Calculations on Zn incorporated on the Cd sublattice (Zn(Cd)) (next to 4 Te) in trigonal PbCd2STe2 (space group No. 156) (site fraction 1/8) with PET-OMat-S (machine-learned potential) yield an energy of substitution of 0.07 eV.
Calculations on Bi incorporated on the Pb sublattice (Bi(Pb)) in tetragonal Pb2TiNbO6 (space group No. 123) (site fraction 1/8) with HSE06 (remark: doubtful: it includes the strain energy of another functional's geometry) yield an energy of substitution of 2.14 eV.
Calculations on Cd incorporated on the Cu sublattice (Cd(Cu)) (site 1 of 2) in tetragonal AuCu3 (space group No. 139) (site fraction 1/24) with HSE06 yield an energy of substitution of 0.04 eV.
With TM, we obtain for Sn substituting for In in a sheet of InS (1 in 18) (remark: doubtful: it includes the strain energy of another functional's geometry) an energy of substitution of 1.31 eV.
Calculations on Au incorporated on the Ni sublattice (Au(Ni)) in tetragonal FeNiAl2 (space group No. 123) (site fraction 1/8) with vdW-DF-cx (remark: doubtful: it includes the strain energy of another functional's geometry) yield an energy of substitution of 0.87 eV.
With HSE06, we obtain for Sc substituting for Li in ferroelectric LiTaO3 (space group R3c) (1 in 8) (remark: doubtful: it includes the strain energy of another functional's geometry) an energy of substitution of 0.38 eV.
With r²SCAN+D3(BJ), we obtain for As incorporated on the Se sublattice (As(Se)) (next to 3 W) in orthorhombic TaW3S4Se4 (space group No. 25) (site fraction 1/8) an energy of substitution of 1.65 eV.
With MACE-MPA-0 (machine-learned potential), we obtain for Ca incorporated on the Cu sublattice (Ca(Cu)) in L12 PtCu3 (site fraction 1/24) an energy of substitution of -0.17 eV.
With SevenNet-0 (machine-learned potential), we obtain for Ni incorporated on the Ru sublattice (Ni(Ru)) in tetragonal MgSc3Ru2 (space group No. 123) (site fraction 1/8) an energy of substitution of -0.01 eV.
With r2SCAN, we obtain for Ag incorporated on the Ta sublattice (Ag(Ta)) in M'-YTaO4 (site fraction 1/4) an energy of substitution of 13.66 eV.
Calculations on a substitutional zinc impurity at the boron site in SrYBS4 (space group P21/m) (1 out of 4) with PBEsol yield an energy of substitution of 0.72 eV.
Calculations on Br incorporated on the S sublattice (Br(S)) (site 3 of 6) in monoclinic Hg2Zn2S3Te (space group No. 6) (site fraction 1/12) with r²SCAN+SOC (remark: doubtful: it includes the strain energy of another functional's geometry) yield an energy of substitution of 0.47 eV.
With LDA, we obtain for Al incorporated on the Ge sublattice (Al(Ge)) in FeB-type ZrGe (site fraction 1/16) (remark: doubtful: it includes the strain energy of another functional's geometry) an energy of substitution of 0.47 eV.
Calculations on Mn incorporated on the Ti sublattice (Mn(Ti)) in Ti2GaN MAX phase (site fraction 1/16) with r²SCAN+rVV10 (remark: doubtful: it includes the strain energy of another functional's geometry) yield an energy of substitution of 1.90 eV.
With HSE06, we obtain for Ge substituting for Al in Ti3Cu4Al (space group Pmm2) (1 in 4) an energy of substitution of 0.07 eV.
Calculations on S incorporated on the As sublattice (S(As)) in orthorhombic ordered InP0.75As0.25 (space group No. 25) (site fraction 1/4) with HSE06 yield an energy of substitution of 0.48 eV.